Q: What does transition-state theory on ωB97M-V//r²SCAN+rVV10 give for the reaction Hf(NMe2)4 → HfC8H24N4(H)* (in which the surface's O-H bond parts, with what it took from the surface in brackets; Hf(NMe2)4 = tetrakis(dimethylamido)hafnium) at a full inhibitor layer of 1-hexyne (bound by BuCCH + OH* → C6H9* + H2O; 5.0 per nm²), less one molecule per cell, on a-HfO2 (6.7 OH/nm²) (supercell area 1.19 nm², p_gas = 10 Pa) (remark: not checked against measurements; from a constrained structure, not a true saddle; one patch of a glass that a learned potential made; the product can fall back, so it assumes a further step that takes 1 s; the top may be a constrained point on the way into the layer; with estimated vibrations)?
A: The log10 of the net rate per site in s⁻¹, ignoring competing reactions (150 °C) is -7.0, the log10 of the net rate per site in s⁻¹, ignoring competing reactions (250 °C) is -9.7 and the log10 of the net rate per site in s⁻¹, ignoring competing reactions (350 °C) is -11.5.

Task: estimate the transition-state theory on r²SCAN+rVV10 result for MoOCl4 adsorbed on a full inhibitor layer of 3-hexyne (bound by hexyne → C6H9* + ½ H2; 2.8 per nm²), less one molecule per cell, on bare TiN(100) slab (supercell area 1.78 nm², p_gas = 10 Pa) (remark: not checked against measurements; its electronic state is in doubt; with estimated vibrations).
Answer: log10 of the equilibrium fractional coverage by the intact molecule, ignoring reactions (400 °C) 0.0

Q: What does transition-state theory on rev-vdW-DF2//r²SCAN+rVV10 give for the reaction HfCp(NMe2)3 → Hf(C5H5)(NMe2)2* + NMe2* (HfCp(NMe2)3 = (cyclopentadienyl)tris(dimethylamido)hafnium) at a full inhibitor layer of butyl(dimethylamino)dimethylsilane (bound by SiMe2(nBu)(NMe2) → SiC8H20N* + ½ H2; 1.9 per nm²) on bare (0001) face of ruthenium (supercell area 1.57 nm², p_gas = 10 Pa) (remark: not checked against measurements; a product has no bond to the surface, and might desorb; other bonds change too; the inhibitors move aside, over an unknown barrier; the product can fall back, so it assumes a further step that takes 1 s; with estimated vibrations)?
A: The log10 of the net rate per site in s⁻¹, ignoring competing reactions (150 °C) is -31.3, the log10 of the net rate per site in s⁻¹, ignoring competing reactions (250 °C) is -26.9 and the log10 of the net rate per site in s⁻¹, ignoring competing reactions (350 °C) is -25.4.

Task: estimate the transition-state theory on ωB97M-V//r²SCAN+rVV10 result for the reaction O-H* + Al(iBu)3 → O-Al(iBu)2* + isobutane (Al(iBu)3 = triisobutylaluminium) at a full inhibitor layer of (dimethylamino)trimethylsilane (bound by SiMe3(NMe2) + H* → SiC3H9* + C2H7N; 2.8 per nm²) on a-SiO2 (4.1 OH/nm²) (supercell area 1.45 nm², p_gas = 10 Pa) (remark: not checked against measurements; one patch of a glass that a learned potential made; the slab has a lower form; with estimated vibrations).
Answer: Arrhenius activation energy of the reaction from the adsorbed state (250 °C) 1.56 eV, log10 of the rate constant of the reaction from the adsorbed state in s⁻¹ (250 °C) -3.4, log10 of the reverse rate constant in s⁻¹ (250 °C) -15.7, Arrhenius activation energy of desorption of the gaseous product (250 °C) 0.35 eV, log10 of the rate constant of desorption of the gaseous product in s⁻¹ (250 °C) 11.9 and log10 of the reaction probability per collision (250 °C) -16.0

Q: What does transition-state theory on r²SCAN+rVV10 give for MoOF4 adsorbed on a full inhibitor layer of bis(dimethylamino)dimethylsilane (bound by SiMe2(NMe2)2 → SiC4H12N* + C2H6N*; 1.3 per nm²) on bare (110) face of tungsten (1.48 nm² supercell) (remark: not checked against measurements; with estimated vibrations)?
A: The log10 of the prefactor of molecular desorption in s⁻¹ (400 °C) is 18.5, the log10 of the rate constant of molecular desorption in s⁻¹ (250 °C) is 2.3 and the log10 of the rate constant of molecular desorption in s⁻¹ (550 °C) is 8.2.

Q: What does transition-state theory on optB88-vdW//r²SCAN+rVV10 give for tris(dimethylamino)silane adsorbed on a full inhibitor layer of butanethiol (bound by BuSH → C4H9S* + ½ H2; 6.1 per nm²), less one molecule per cell, on bare Cu(111) (1.48 nm² cell) (remark: not checked against measurements; with estimated vibrations)?
A: The log10 of the rate constant of molecular desorption in s⁻¹ (150 °C) is 11.1 and the log10 of the rate constant of molecular desorption in s⁻¹ (250 °C) is 12.5.